DFT results

[DFT-PBEsol] KAlTe2 [I4/mcm]: static permittivity = 9.8
[DFT (r2SCAN)] Hf2NbTi2C5 [Imm2, no. 44], -1% biaxial strain in the (001) plane: longest distance from C to its first shell of neighbours = 2.304 Å, strain normal to the (001) plane = 0.491 %
[DFT-PBE] TiSiC2 [P3m1], at 9 GPa: volume = 11.3 Å³ per atom
[DFT-PBE] K2ZrMoO6 [P4/mmm], at 2 GPa: volume = 13.4 Å³ per atom
[DFT-PBEsol] InAl2N3 [Cmc21], +0.75% uniaxial strain along [001] (remark: doubtful): hole mass (harmonic mean over directions) = 0.672 m_e
[DFT-PBEsol] Sc2SeTe2, sheet: ionization potential = 5.13 eV
[DFT-PBE] GeSi5 [P3m1], +2% biaxial strain in the (0001) plane, other dimensions held: hole mass (harmonic mean over directions) = 0.201 m_e, mean in-plane stress, positive in tension = 4.013 GPa
[DFT-PBEsol] TaTiRu2 [P4/mmm]: energy of formation = -0.55 eV per atom
[PET-OMAD-S+D3(BJ) (machine-learned potential)] Y2ScAlN4 [P2/m, no. 10]: lowest optical phonon at the zone centre (negative if imaginary) = 74.73 cm⁻¹
[DFT-PBE] Ga6AlP7 [R3m, no. 160], +3% uniaxial strain along [11-20]: calculated band gap = 1.32 eV
[WC] Ruddlesden-Popper Sr2MnO4: largest spin moment on one atom = 2.529 μB [experiment: ordered moment = 2.42 μB (K2NiF4 type, for Mn, along c, neutron diffraction)]
[DFT-PBEsol] La2CdTiO6 [Fm-3m]: lowest optical phonon at the zone centre (negative if imaginary) = -284.5 cm⁻¹
[DFT-PBE] V2NbMoO8 [Cmmm, no. 65], -2% biaxial strain in the (100) plane: calculated band gap = 0.00 eV
[MACE-MPA-0 (machine-learned potential)] NaAgO [R3m, no. 160]: lowest optical phonon at the zone centre (negative if imaginary) = 36.45 cm⁻¹
[DFT-PBEsol] W3MoO12 [I4mm, no. 107], -1.2% biaxial strain in the (001) plane (remark: doubtful): hole mass (harmonic mean over directions) = 1.596 m_e
[PBE+D3(BJ)] PdNiTe4 [P2/m, no. 10]: energy of formation = -0.30 eV per atom